First-principles data

Formula  Space group  Theory  Remark  Total magnetic moment per atom [μ_B/atom]  measured
Mg3I2Cl4  No. 64  r2SCAN+rVV10  -  0.00  -
Ba2FePaO6  No. 225  r2SCAN+U  -  0.00  -
LuMg2TaN4  No. 5  r2SCAN meta-GGA  -  0.00  -
PbMnCl4  No. 88  r2SCAN+U  -  0.00  -
Ba3PBr3  No. 10  r2SCAN meta-GGA  -  0.00  -
ScRhB  No. 189  DFT (PBE)  -  0.00  -
NaBr·H2O  No. 51  r2SCAN+rVV10  -  0.00  -
Ta2Be2C3  No. 194  r2SCAN meta-GGA  the magnetic order is undecided  0.10  -
HfCrB4  No. 65  r2SCAN meta-GGA  -  0.00  -
KClF2  No. 123  r2SCAN meta-GGA  -  0.00  -
RhNbO4  No. 2  r2SCAN meta-GGA  -  0.00  -
Cs2PbSnBi2  P3m1  HSE06 hybrid DFT  -  0.00  -
Mn2NbAl  No. 225  r2SCAN meta-GGA  -  1.30  -
CrVF5  No. 15  r2SCAN meta-GGA  -  0.00  saturation moment per atom = 0.123 μB
LiMo3Te3  P63/m  r2SCAN meta-GGA  -  0.00  -
Rb3Pd4F12  No. 123  r2SCAN meta-GGA  -  0.00  -